The reaction Mo(CO)6 → Mo(CO)5* + CO* at a full inhibitor layer of 2,2,6,6-tetramethyl-3,5-heptanedione (enol) (bound by Hthd → C11H19O2* + ½ H2; 1.7 per nm²) on pristine TiN(100) (1.78 nm² supercell) was studied in optB88-vdW//r²SCAN+rVV10 (remark: not checked against measurements; an unconfirmed saddle), where its TS energy relative to separated reactants equals 0.20 eV and its transition-state energy difference between the inhibited and uninhibited surfaces (inhibited − uninhibited, each at its best site) equals 1.02 eV. Within optB88-vdW//r²SCAN+rVV10, tricarbonyl(trimethylenemethane)ruthenium adsorbed on a full inhibitor layer of butanethiol (bound by BuSH + F* → C4H9S* + HF; 4.2 per nm²) on a-HfO₂ surface covered with fluorine at 6.7 atoms/nm² (1.19 nm² supercell) (remark: not checked against measurements; one patch of a glass that a learned potential made; the slab has a lower form) is found to have an adsorption energy of the intact molecule, negative when bound of -0.88 eV. Within transition-state theory on optB88-vdW//r²SCAN+rVV10, the reaction [C4H9S]* + MoCl5 → Cl* + [C4H9S]MoCl4 at a full inhibitor layer of butanethiol (bound by BuSH → C4H9S* + ½ H2; 7.0 per nm²) on bare Rh(111) (0.99 nm² cell, gas at 10 Pa) (remark: not checked against measurements; a surface atom is drawn up, over an unknown barrier; an inhibitor lifts off the surface, over an unknown barrier; from a constrained structure, not a true saddle; its electronic state is in doubt; r2SCAN+rVV10's magnetism here may be an artefact; the adsorbed precursor is ionized, so this holds only at about one per cell; with estimated vibrations) is found to have an Arrhenius parameter E_a for the rate constant from the adsorbed state at 400 °C of 3.68 eV and a log10 of the rate constant from the adsorbed state in s⁻¹ at 400 °C of -15.9. The reaction Hf(NMe2)4 → Hf(NMe2)3* + NMe2* (Hf(NMe2)4 = tetrakis(dimethylamido)hafnium) at a full inhibitor layer of (3-aminopropyl)triethoxysilane (bound by APTES → SiC7H18NO2* + C2H5O*; 1.3 per nm²) on clean W(110) (1.48 nm² slab cell, gas phase at 10 Pa) was studied in transition-state theory on optB88-vdW//r²SCAN+rVV10 (remark: not checked against measurements; an unconfirmed saddle; its electronic state is in doubt; the reference layer relaxed to a lower form; with estimated vibrations), where its log10 of the rate constant from the adsorbed state in s⁻¹ at 250 °C equals -19.2. Within transition-state theory on rev-vdW-DF2//r²SCAN+rVV10, the reaction Ru(dmpd)2 → C14H21Ru* + H* (by C-H scission; Ru(dmpd)2 = bis(2,4-dimethylpentadienyl)ruthenium) at a full inhibitor layer of aniline (bound by aniline → C6H6N* + ½ H2; 5.4 per nm²), less one molecule per cell, on clean Cu(111) (1.48 nm² slab cell, gas phase at 10 Pa) (remark: not checked against measurements; a product has no bond to the surface, and might desorb; with estimated vibrations) is found to have a lg(k_rev/s⁻¹), T = 250 °C of -4.9. Within HSE06-D3(BJ)//r²SCAN+rVV10, the reaction O-H* + LaCp3 → O-La(C5H5)2* + CpH (LaCp3 = tris(cyclopentadienyl)lanthanum) at a full inhibitor layer of (dimethylamino)trimethylsilane (bound by SiMe3(NMe2) + H* → SiC3H9* + C2H7N; 2.8 per nm²) on amorphous SiO2 with 4.1 OH per nm² (1.45 nm² cell) (remark: not checked against measurements; one patch of a glass that a learned potential made; the slab has a lower form) is found to have an energy of the separated products relative to the separated reactants of 0.66 eV. Within r²SCAN+rVV10, H2O adsorbed on a full inhibitor layer of acetylacetone (enol) (bound by Hacac + OH* → C5H7O2* + H2O; 2.5 per nm²) on disordered RuO₂ layer on Ru(0001), with 3.8 OH per nm² (a model of ruthenium's native oxide) (1.57 nm² supercell) (remark: one patch of a glass that a learned potential made) is found to have a Δμ per cell on adsorption (positive for positive end outward) of -0.02 e Å, a ΔWF upon adsorption of 0.03 eV, a ZPE correction to E_ads of 0.11 eV and an adsorption entropy ΔS_ads at 250 °C and 1 bar, harmonic approximation of -163 J/(mol K). The reaction O-H* + Ru(cymene)(chd) → O-Ru(chd)(cymene·H)* (Ru(cymene)(chd) = (1,3-cyclohexadiene)(p-cymene)ruthenium) on amorphous Ta₂O₅ with 4.7×10¹⁴ OH/cm² (1.27 nm² slab cell, gas phase at 10 Pa) was studied in transition-state theory on r²SCAN+rVV10 (remark: this method missed its lab check on sticking probabilities; a lower path may exist; one patch of a glass that a learned potential made; the product can fall back, so it assumes a further step that takes 1 s; the slab has a lower form; with estimated vibrations), where its log10 of the site-normalised net rate (s⁻¹) at 150 °C, parallel reactions not considered equals -14.0, its log10 of the site-normalised net rate (s⁻¹) at 250 °C, parallel reactions not considered equals -13.4, its log10 of the site-normalised net rate (s⁻¹) at 350 °C, parallel reactions not considered equals -14.0 and its log10 of the site-normalised net rate (s⁻¹) at 450 °C, parallel reactions not considered equals -14.4. Within r²SCAN+rVV10, the reaction N-H* + HfCl4 → N-HfCl3* + HCl on β-Si3N4(0001) with 6.0 Cl and 6.0 NH per nm² (1.50 nm² cell) (remark: not checked against measurements) is found to have a reaction energy from the separated reactants to the adsorbed products of 1.76 eV, an energy of the separated products relative to the separated reactants of 1.91 eV and a product desorption energy of 0.15 eV. Within transition-state theory on r²SCAN+rVV10, the reaction Hf(NMe2)4 → Hf(NMe2)3* + NMe2* (Hf(NMe2)4 = tetrakis(dimethylamido)hafnium) at a full inhibitor layer of ethanol (bound by EtOH → C2H5O* + H*; 5.1 per nm²), less one molecule per cell, on pristine C54-TiSi₂(001) (1.57 nm² slab cell, gas phase at 10 Pa) (remark: not checked against measurements; a lower path may exist; from a constrained structure, not a true saddle; the product can fall back, so it assumes a further step that takes 1 s; the slab has a lower form; with estimated vibrations) is found to have a log10 of the site-normalised net rate (s⁻¹) at 150 °C, parallel reactions not considered of -23.8, a log10 of the site-normalised net rate (s⁻¹) at 250 °C, parallel reactions not considered of -22.9 and a log10 of the site-normalised net rate (s⁻¹) at 350 °C, parallel reactions not considered of -22.2. The reaction Mo(cht)(CO)2* + H2 → MoH(CO)2(cht·H)* on Cu2O(100) with 5.6 bridging OH per nm² (a model of copper's native oxide), carrying the product of Mo(cht)(CO)3 → Mo(cht)(CO)2* + CO (1.43 nm² slab cell, gas phase at 10 Pa) was studied in transition-state theory on rev-vdW-DF2//r²SCAN+rVV10 (remark: not checked against measurements; the reference surface relaxed to a lower form; with estimated vibrations), where its log10 of the rate constant from the adsorbed state in s⁻¹ at 250 °C equals 0.3. Mo(CO)6 adsorbed on a full inhibitor layer of N,N-dimethylaniline (bound by PhNMe2 → C8H10N* + ½ H2; 2.0 per nm²) on clean Mo(110) (1.54 nm² supercell) was studied in rev-vdW-DF2//r²SCAN+rVV10 (remark: not checked against measurements), where its adsorption energy of the intact molecule, negative when bound equals -0.50 eV. The reaction O-H* + Ru(dmpd)2 → O-Ru(dmpd)* + Hdmpd (Ru(dmpd)2 = bis(2,4-dimethylpentadienyl)ruthenium) on amorphous Al2O3 with 7.2 OH per nm² (2.22 nm² cell, gas at 10 Pa) was studied in transition-state theory on r²SCAN+rVV10 (remark: this method missed its lab check on sticking probabilities; a lower path may exist; one patch of a glass that a learned potential made; the saddle may be that of another motion; the slab has a lower form), where its log10 of the site-normalised net rate (s⁻¹) at 150 °C, parallel reactions not considered equals -4.4, its log10 of the site-normalised net rate (s⁻¹) at 250 °C, parallel reactions not considered equals -3.9, its log10 of the site-normalised net rate (s⁻¹) at 350 °C, parallel reactions not considered equals -3.6 and its log10 of the site-normalised net rate (s⁻¹) at 450 °C, parallel reactions not considered equals -3.3. Within optB88-vdW//r²SCAN+rVV10, the reaction O-H* + Ru(EtCp)2 → O-Ru(EtCp)* + EtCpH (Ru(EtCp)2 = bis(ethylcyclopentadienyl)ruthenium) at a full inhibitor layer of ethanol (bound by EtOH + OH* → C2H5O* + H2O; 3.4 per nm²), less one molecule per cell, on model native oxide of Mo: a-MoO₃, 4.1 OH nm⁻² (1.46 nm² supercell) (remark: not checked against measurements; from a constrained structure, not a true saddle; one patch of a glass that a learned potential made) is found to have a TS energy relative to separated reactants of 0.14 eV and a transition-state energy difference between the inhibited and uninhibited surfaces (inhibited − uninhibited, each at its best site) of 0.50 eV. Within RPBE//r²SCAN+rVV10, the reaction HfCpCl3 → Hf(C5H5)Cl2* + Cl* (HfCpCl3 = trichloro(cyclopentadienyl)hafnium) on clean Co(0001) (0.84 nm² supercell) (remark: r2SCAN+rVV10 missed its lab check on barriers) is found to have an activation energy from the adsorbed state of 0.01 eV and a TS energy relative to separated reactants of 0.44 eV. Within optB88-vdW//r²SCAN+rVV10, the reaction [C2H5S]* + Hf(NMe2)4 → NMe2* + [C2H5S]Hf(NMe2)3 (Hf(NMe2)4 = tetrakis(dimethylamido)hafnium) at a full inhibitor layer of diethyl disulfide (bound by Et2S2 → 2 C2H5S*; 2.5 per nm²) on clean Ru(0001) (1.57 nm² supercell) (remark: not checked against measurements; from a constrained structure, not a true saddle) is found to have a TS energy relative to separated reactants of 1.01 eV and an activation energy from the adsorbed state of 1.89 eV. The reaction Ru(dmbd)(CO)3 → Ru(dmbd)(CO)2* + CO* (Ru(dmbd)(CO)3 = tricarbonyl(2,3-dimethylbutadiene)ruthenium) on pristine TiC(100) (1.21 nm² supercell) was studied in rev-vdW-DF2//r²SCAN+rVV10 (remark: not checked against measurements), where its reaction energy from the separated reactants to the adsorbed products equals -1.92 eV. The reaction Si-H* + HfCl4 → Si-Cl* + HfHCl3 on Si(110) covered by a monolayer of hydrogen (one atom bound to each uppermost Si) (1.25 nm² slab cell, gas phase at 10 Pa) was studied in transition-state theory on HSE06-D3(BJ)//r²SCAN+rVV10 (remark: not checked against measurements), where its log10 of the desorption rate constant of the gaseous product in s⁻¹ at 250 °C equals 12.4. The reaction Ru(dmbd)(CO)3 → Ru(dmbd)(CO)2* + CO (Ru(dmbd)(CO)3 = tricarbonyl(2,3-dimethylbutadiene)ruthenium) on 4H-SiC(0001) with 1 ML of OH (one atop each surface Si) (0.98 nm² supercell) was studied in optB88-vdW//r²SCAN+rVV10 (remark: not checked against measurements; on the hexagonally stacked one of this polytype's two terraces), where its energy of the separated products relative to the separated reactants equals 0.90 eV. Within transition-state theory on ωB97M-V//r²SCAN+rVV10, the reaction Ru(dmbd)(CO)3 → RuC9H10O3* (in which the surface's O-H bond parts; Ru(dmbd)(CO)3 = tricarbonyl(2,3-dimethylbutadiene)ruthenium) on hydroxylated hexagonal La₂O₃(0001) slab with a surface OH concentration of 10.0 nm⁻² (1.20 nm² slab cell, gas phase at 10 Pa) (remark: r2SCAN+rVV10 missed its lab check on sticking probabilities; the product can fall back, so it assumes a further step that takes 1 s; the slab has a lower form; the surface has many forms, and lower ones may exist) is found to have a log10 of the site-normalised net rate (s⁻¹) at 150 °C, parallel reactions not considered of -4.9, a log10 of the site-normalised net rate (s⁻¹) at 250 °C, parallel reactions not considered of -7.1, a log10 of the site-normalised net rate (s⁻¹) at 350 °C, parallel reactions not considered of -8.7 and a log10 of the site-normalised net rate (s⁻¹) at 450 °C, parallel reactions not considered of -9.7.